First-principles data

At the optB88-vdW//rev-vdW-DF2 level, Mo(OH)Cl4* → MoOCl4* + H* on the Mo/N-terminated β-Mo2N(001) surface (remark: this method puts whole depositions too far uphill) shows a ΔE_rxn (species adsorbed separately) of -0.41 eV.
According to r2SCAN+rVV10//rev-vdW-DF2, MoO2I2* → MoO2I* + I* on Mo(110) precovered with 10.7 O/nm² (A = 1.12 nm²) (remark: this method puts whole depositions too far uphill; the layer rearranges into a higher form than its reference, and a lower one may exist; it may split as it lands; the layer has a lower arrangement that the search missed) has a ΔE_rxn (species adsorbed separately) of -0.66 eV.
At the rev-vdW-DF2 level, CH3C(CH2)CH3_ad → CH3C(CH)CH3_ad + H_ad on Al-terminated γ-TiAl (110) (remark: not checked against measurements) shows a ΔE_rxn (species adsorbed separately) of -0.33 eV.
At the r2SCAN+rVV10 level, the etch step *TaOF2 + *F → TaOF3(g) (the Ta is an adatom, and takes F from the terrace) on Ta(110) with 3.3×10¹⁴ cm⁻² F adsorbed on the terrace (cell area 1.23 nm²) (remark: not checked against measurements) shows a ΔE_rxn including desorption of the products of 4.03 eV, an energy change of the surface reaction up to the adsorbed products, without desorption of 0.63 eV, an energy of the desorbed gaseous product relative to its adsorbed state of 3.40 eV, a ΔE_rxn with the product adsorbed in its lowest-energy form found of 0.26 eV and a negative of the adsorption energy of the gaseous product in its most stable adsorbed form found of 3.77 eV.
At the r2SCAN+rVV10//rev-vdW-DF2 level, the reaction SiH2F* → SiHF* + H* on Si-terminated NbSi2(10-12) (remark: not checked against measurements; the surface itself rearranges) shows a ΔE_rxn (species adsorbed separately) of -0.44 eV.
At the r2SCAN on r2SCAN+rVV10 geometries level, the reaction Si-C + NH3 → Si-NH2 + H-C of one molecule with one Si-C bond in organosilicate glass (SiCOH) with CH2 as a quarter of its bridges (modelled as Si32C16O48H32) (at one 1.87 Å bond picked as typical, with the attacked Si bonded to 2 O and 2 C, and the leaving C to 2 H and 2 Si at angles of 109°, 110° and 111° to the bond) (remark: the same calculation in r2SCAN+rVV10 missed its lab check on reaction energies; the glass is a bond-switching model) shows a product-state energy with the free molecule plus empty glass as the zero of energy (negative = more stable) of 0.28 eV.
According to optB88-vdW//r2SCAN+rVV10, the reaction HfCl4 → HfCl3* + Cl* at a full inhibitor layer of aniline (bound by aniline + OH* → C6H6N* + H2O; 4.3 per nm²) on amorphous InGaZnO4 with 6.9 OH per 100 Å² of surface (supercell area of 1.16 nm²) (remark: not checked against measurements; one patch of a glass that a learned potential made; the slab has a lower form) has a reaction energy with the products still adsorbed, referenced to the separated reactants of 0.18 eV.
According to rev-vdW-DF2, the surface step CHC* ⟶ CH* + C* on the silicon-terminated (112) facet of tetragonal MoSi2 (remark: not checked against measurements; the surface itself rearranges) has a ΔE_rxn (species adsorbed separately) of 0.61 eV.
At the rev-vdW-DF2 level, the reaction Ti(CH3NCH2)(N(CH3)2)Cl2* → Ti(N(CH3)2)Cl2* + CH3NCH2* on Si/Ti-terminated C54-TiSi2(131) (axes a < b < c) (remark: this method puts whole depositions too far uphill) shows a ΔE_rxn (species adsorbed separately) of -0.75 eV.
According to rev-vdW-DF2, the dissociation of adsorbed Al(CH3)2BrCl into adsorbed Al(CH3)2Br and Cl on the Al/Sc-terminated Al3Sc(111) surface (remark: this method puts whole depositions too far uphill) has a ΔE_rxn (species adsorbed separately) of -0.33 eV.
At the RPBE//r2SCAN+rVV10 level, the reaction SiH2(g) → SiH2* (addition to dangling bonds; the Si atom bridges the two sites) at neighbouring atoms of two dimers in one row (bare Ge and bare Ge) on bare Ge(001)-2×1 surface (surface supercell of 2.56 nm²) (remark: not checked against measurements; a structure isn't fully relaxed) shows a ΔE_rxn from the separated reactants to the product of -2.33 eV.
At the rev-vdW-DF2 level, the reaction Co(CH2CHCH2)(CO)3* → Co(CO)3* + CH2CHCH2* on Al/Co-terminated CoAl(110) (remark: this method puts whole depositions too far uphill) shows a ΔE_rxn (species adsorbed separately) of -3.07 eV.
According to RPBE//r2SCAN+rVV10, the reaction aniline → NHPh* + H* (by N-H scission, with the H going to the surface's N) on bare TiN(100) (1.16 nm² cell) (remark: not checked against measurements) has a reaction energy with the products still adsorbed, referenced to the separated reactants of 1.10 eV.
At the r2SCAN+rVV10//rev-vdW-DF2 level, the reaction Al(iPr-amd)(CH3)2* → Al(CH3)2* + iPr-amd* on Cu(111) (iPr-amd: N,N'-diisopropylacetamidinate) (remark: this method puts whole depositions too far uphill) shows a ΔE_rxn (species adsorbed separately) of 0.55 eV.
At the RPBE//rev-vdW-DF2 level, HCN* → CN* + H* on Ir(111) (remark: not checked against measurements) shows a ΔE_rxn (species adsorbed separately) of 0.02 eV.
At the optB88-vdW//rev-vdW-DF2 level, Ta(NH3)I2* → TaI2* + NH3* on the N-terminated ε-TaN(10-11) surface (remark: this method puts whole depositions too far uphill) shows a ΔE_rxn (species adsorbed separately) of -0.23 eV.
At the HSE06-D3(BJ)//r2SCAN+rVV10 with a ωB97M-V cluster correction level, the etch step (*O)2SiF2 + H(g) → (*O)SiHF2 + *O• (H• breaking the Si-O back bond, from the Si side; once the site has reacted with 1 HF) on α-cristobalite SiO2(101) with an F coverage of 4.9 nm⁻² (cell area 1.63 nm²) (remark: not checked against measurements; other bonds change too) shows a ΔE from the separated reactants to the product of 1.87 eV.
At the RPBE//rev-vdW-DF2 level, the reaction cymene* + O* → cyclo[C(CH(CH2)(CH3))CHCHC(CH3)CHCH]* + OH* on Ru(10-15) (cymene: p-cymene) (remark: not checked against measurements) shows a ΔE_rxn (species adsorbed separately) of -0.08 eV.
At the r2SCAN+rVV10 level, the etch step *PtF5 + *F → PtF6(g) (the Pt is an adatom, and takes F from the terrace) on Pt(111) with 0.9×10¹⁴ cm⁻² F adsorbed on the terrace (cell area 1.07 nm²) (remark: not checked against measurements; its electronic state is in doubt) shows a ΔE_rxn with the product adsorbed in its lowest-energy form found of 0.19 eV.
According to rev-vdW-DF2, the surface reaction Al(CH3CH(CH3)O)I2(ads) → Al(CH3CH(CH3)O)I(ads) + I(ads) on aluminum-terminated Al3Ti(110) (remark: this method puts whole depositions too far uphill) has a ΔE_rxn (species adsorbed separately) of 0.18 eV.
At the RPBE//rev-vdW-DF2 level, the reaction SiClF2* → SiF2* + Cl* on Si-terminated Mo3Si(110) (remark: not checked against measurements) shows a ΔE_rxn (species adsorbed separately) of 0.32 eV.
At the r2SCAN on r2SCAN+rVV10 geometries level, the reaction Ge-S + HF → Ge-F + H-S of one molecule with one Ge-S bond in amorphous GeS2 network (site-averaged over 3 representative bonds) (remark: the same calculation in r2SCAN+rVV10 missed its lab check on reaction energies; a learned potential made the glass) shows a product-state energy with the free molecule plus empty glass as the zero of energy (negative = more stable) of 0.07 eV.
At the r2SCAN+rVV10//rev-vdW-DF2 level, the reaction CH2N(CH2)CHCH* → CH2NCH2* + C2H2* on Ni-terminated δ-Ni2Si(100) (axes b < a < c) (remark: not checked against measurements) shows a ΔE_rxn (species adsorbed separately) of -0.09 eV.
At the HSE06-D3(BJ)//r2SCAN+rVV10 level, the reaction O-H* + MoF6 → O-MoF5* + HF on OH/NH-covered β-Si3N4(0001), with 6.0 OH nm⁻² and 6.0 NH nm⁻² (supercell area of 1.50 nm²) (remark: not checked against measurements; the slab has a lower form) shows a reaction energy with the products still adsorbed, referenced to the separated reactants of -0.41 eV, a ΔE_rxn (separated reactants → separated products) of -0.34 eV and an energy cost of desorbing the volatile by-product of 0.07 eV.
According to r2SCAN+rVV10//rev-vdW-DF2, loss of one H atom from adsorbed CH3CH2CH2CH3 to the surface, forming CH3CH2CH2CH2* and H*, on Si-terminated WSi2(112) in the tetragonal phase (remark: not checked against measurements) has a ΔE_rxn (species adsorbed separately) of -1.05 eV.
According to r2SCAN+rVV10//rev-vdW-DF2, the reaction Cu(hfac)(vtms)* → Cu(hfac)* + vtms* on Al-terminated θ-CuAl2(001) (hfac: hexafluoroacetylacetonate, vtms: vinyltrimethylsilane, SiC5H12) (remark: this method puts whole depositions too far uphill) has a ΔE_rxn (species adsorbed separately) of -1.22 eV.
According to HSE06-D3(BJ)//r2SCAN+rVV10, the reaction Mo(CO)6 → Mo(CO)5* + CO on wurtzite CoO(0001) with 5.7 bridging OH per nm² (a model of cobalt's native oxide) (1.40 nm² cell) (remark: not checked against measurements) has a reaction energy with the products still adsorbed, referenced to the separated reactants of 0.44 eV, a ΔE_rxn (separated reactants → separated products) of 0.13 eV and an energy cost of desorbing the volatile by-product of -0.31 eV.
According to rev-vdW-DF2, the reaction CH3CH* → CH3* + CH* on Al/Ni-terminated NiAl(110) (remark: not checked against measurements) has a ΔE_rxn (species adsorbed separately) of 0.06 eV.
According to ωB97M-V//r2SCAN+rVV10, the reaction RuCpEt(CO)2 → Ru(C5H5)Et(CO)* + CO (RuCpEt(CO)2 = dicarbonyl(cyclopentadienyl)(ethyl)ruthenium) on amorphous Al2O3 with 7.2 OH per 100 Å² of surface (supercell area of 1.11 nm²) (remark: not checked against measurements; one patch of a glass that a learned potential made; the slab has a lower form) has a reaction energy with the products still adsorbed, referenced to the separated reactants of 0.20 eV, a ΔE_rxn (separated reactants → separated products) of 0.50 eV, a ΔE_rxn (separated reactants → separated products, surface annealed) of 0.36 eV and an energy cost of desorbing the volatile by-product of 0.31 eV.
At the optB88-vdW//rev-vdW-DF2 level, the reaction AlCl* + H* → Al* + HCl* on Rh(111) (remark: this method puts whole depositions too far uphill) shows a ΔE_rxn (species adsorbed separately) of 2.03 eV.
At the rev-vdW-DF2 level, AlBr2* → AlBr* + Br* on W(110) (remark: this method puts whole depositions too far uphill; a bond is so stretched that an adsorbate may be little more than its pieces) shows a ΔE_rxn (species adsorbed separately) of -0.37 eV.
At the ωB97M-V//r2SCAN+rVV10 level, the reaction AsH2* + H* → AsH* + H2(g) (elimination from an adsorbed fragment; the group's H leaves with the other site's H) at neighbouring atoms of two dimers in one row (Ge-AsH2 and Ge-H) on 2×1-reconstructed Si(001), otherwise H-terminated (surface supercell of 2.36 nm²) (remark: not checked against measurements) shows an overall reaction energy, products separated of 1.20 eV.